Calculated properties

When an N atom (bonded to 2 C and Sn; one of 3 alike) of intact adsorbed Sn(NMe2)4 on α-cristobalite SiO2(101) with 4.9 F per nm² (coverage 0.61 per nm²) is calculated with r2SCAN on r2SCAN+rVV10 geometries, the Bader charge of N (ground state) is -1.25 e, the Bader charge of N (with the core hole, counting its charge) is -1.17 e, the adsorbate's gain of Bader electrons with the core hole (which overstates the charge transfer) is 0.06 and the range of the initial-state N 1s shifts over the like atoms (highest less lowest) is 0.22 eV.
We ran r²SCAN on a P substitutional on Si paired with a Ti substitutional on Si in β-trisilicon tetranitride (net charge +1 e) and found that its Bader charge of N (one atom 1.0 Å from the defect's centre) is -2.06 e, its Bader charge of N (mean over 2 atoms 2.2 Å from the defect's centre) is -2.24 e, its Bader charge of N (mean over 2 atoms 2.4 Å from the defect's centre) is -2.03 e, its Bader charge of Si (one atom 2.7 Å from the defect's centre) is 3.08 e, its Bader charge of N (one atom 3.0 Å from the defect's centre) is -2.24 e and its Bader charge of N (one atom 3.3 Å from the defect's centre, the lower in value of 2 sorts there) is -2.31 e.
When Sc on B's site in BN (F-43m) (charge 0, atom: N with 3 B at 1.51 Å and 1 Sc at 1.89 Å, 1.9 Å from the defect) is calculated with r²SCAN, the Bader charge of N (ground state) is -2.11 e and the change in the Bader charge of N (from the perfect crystal) is 0.08 e.
When a Sc substitutional on Al paired with a H interstitial in aluminium nitride (net charge -1 e) is calculated with r²SCAN, the Bader charge of N (mean over 3 atoms 2.0 Å from the defect's centre) is -2.26 e, the Bader charge of Al (mean over 2 atoms 2.3 Å from the defect's centre) is 2.41 e, the Bader charge of Al (mean over 2 atoms 2.7 Å from the defect's centre) is 2.40 e, the Bader charge of N (mean over 3 atoms 2.9 Å from the defect's centre) is -2.38 e, the Bader charge of N (one atom 3.0 Å from the defect's centre) is -2.30 e and the Bader charge of Al (one atom 3.2 Å from the defect's centre) is 2.40 e.